the reaction Ir(hfac)(CO)2* → Ir(CF3C(O)CC(CF3)O)(CO)2* + H* on Ir(211) precovered with 7.7 NH per nm², 1.82 nm² cell, hfac: hexafluoroacetylacetonate; optB88-vdW//rev-vdW-DF2 (remark: the same calculation in rev-vdW-DF2 missed its lab check on clean surfaces' barriers; an adsorbed state may be short-lived; it may split as it lands; the barrier may be far too high, as the path may not begin at the reactant's lowest pose); activation energy (E_a) relative to the adsorbed reactant state: 1.66 eV
amorphous In-Zn oxide (In:Zn = 1:5), O atom (neighbours Zn at 1.91 Å (which has 4 O), In at 2.08 Å (6 O), In at 2.13 Å (6 O)), defect-free, quenched sample 5, 1 eV broadening, energy scale calibrated to ZnO's measured peak; r2SCAN with half a core hole (remark: such values missed their lab check; a learned potential made the glass); O K-edge absorption onset at a cross section of 0.25 Mb: 531.29 eV; centroid energy of the O K-edge absorption spectrum between 528 and 548 eV: 538.45 eV; O K-edge XANES peak energy (peak 1 of 2): 533.2 eV; E_peak (O K-edge XAS, 2nd of 2 peaks): 537.7 eV
gas-phase dissociative electron attachment e⁻ + BCl2(iPr-amd) → BCl2 + iPr-amd⁻, iPr-amd: N,N'-diisopropylacetamidinato; PBE0-D3(BJ)//ωB97X-D3(BJ) (remark: not checked against measurements); thermodynamic energy threshold E_thr at 0 K: 3.54 eV
Y on Ti's site in amorphous Ti42Si8N50, mean over sites; PBEsol on r2SCAN geometries (remark: not checked against measurements; a learned potential made the glass; some hops don't start from their lowest state; sites were chosen for an easy hop of the host's atom); migration barrier into a neighboring Ti vacancy: 0.42 eV